Computed values

BaMgOS (P63mc) was studied in AK13, where its hole mass (harmonic mean over directions) equals 3.247 m_e.
Within HLE16, AlGa2In2N5 (#160) is found to have a hole mass (harmonic mean over directions) of 0.547 m_e.
Pd2MnO6 (#162) was studied in rVV10, where its hole mass (harmonic mean over directions) equals 3.104 m_e, its shear modulus (Hill average) equals 45.49 GPa, its Young's modulus (Hill average) equals 113.7 GPa, its elastic constant C11 equals 308.1 GPa, its elastic constant C12 equals 78.41 GPa and its elastic constant C13 equals 27.59 GPa.
ScSbSe3 (#11) was studied in WC, where its hole mass (harmonic mean over directions) equals 0.429 m_e.
Sn2ClF5 (#107) was studied in PBEsol, where its hole mass (harmonic mean over directions) equals 0.916 m_e.
Within vdW-DF3-opt2, NbRbCs2Se3Te (#8) is found to have a hole mass (harmonic mean over directions) of 1.871 m_e and an energy of mixing from Rb3NbSe3Te and Cs3NbSe3Te in the R3m structure of 2.445 meV/atom.
Within LDA, InLuN2 (#141) (remark: doubtful) is found to have a hole mass (harmonic mean over directions) of 0.753 m_e.
Within r2SCAN, FrRbNa2OBr2 (I4mm) (remark: doubtful) is found to have a hole mass (harmonic mean over directions) of 2.260 m_e.
AuAgBaSe2 (#67) was studied in r2SCAN, where its hole mass (harmonic mean over directions) equals 0.353 m_e.
Within r2SCAN, KScTe2 (R-3m) is found to have a hole mass (harmonic mean over directions) of 0.315 m_e.
Ba4N2BrI (#166) was studied in BEEF-vdW, where its hole mass (harmonic mean over directions) equals 1.853 m_e.
Within r2SCAN, Ga2SrP2 (#166) is found to have a hole mass (harmonic mean over directions) of 0.139 m_e.
Within mBEEF, Zn2MgSrH7F (#38) is found to have a hole mass (harmonic mean over directions) of 0.731 m_e.
MgHf2O5 (Cmcm) was studied in r2SCAN (remark: doubtful), where its hole mass (harmonic mean over directions) equals 1.060 m_e.
Within r2SCAN, Sr3AsFBr2 (#123) is found to have a hole mass (harmonic mean over directions) of 0.440 m_e.
Within HSE06, PbIn2CaIBr5 (#1) is found to have a hole mass (harmonic mean over directions) of 2.709 m_e, a shear modulus (Hill average) of 5.61 GPa, a Young's modulus (Hill average) of 15.07 GPa, a highest zone-centre vibration of the computed cell of 177.8 cm⁻¹, an energy of mixing from CaIn2PbBr6 and CaIn2PbI6 in the R3 structure of 1.646 meV/atom and a Poisson's ratio (Hill average) of 0.343.